Computed values

According to MACE-MPA-0 (machine-learned potential), trigonal Mg3Si2GeAs6 (P31m, trigonal) has a volume of 25.7 Å³ per atom.

According to MACE-MPA-0 (machine-learned potential), Ti4Co7Ge3Si3 (R3m) (at 8 GPa) has a volume of 12.2 Å³ per atom.